Calculated properties

## complex of one oxygen vacancy and 2 fluorine atoms near the interface of orthorhombic-phase HfO2(100) on amorphous SiO2, offset 0.3 Å from interface no. 1 toward the interior of the orthorhombic HfO2
r2SCAN results
remark: one site in one model; a metastable level in HSE06; the same calculation in HSE06 missed its lab check
(+1/0) charge transition level above the VBM of orthorhombic HfO2: 0.49 eV

## interstitial-type H defect near the interface of an orthorhombic HfO2(100) layer on non-crystalline Al2O3, 6.3 Å into orthorhombic HfO2 from interface 2, bonded to 1 O in charge state +1 and to 2 Hf in charge state -1
HISS results
remark: one site in one model; a metastable level in HSE06; the H stays a proton, with its electrons on the stack's own atoms; its depth differs with its charge; the same calculation in HSE06 missed its lab check
(+1/0) charge transition level above the VBM of orthorhombic HfO2: 6.49 eV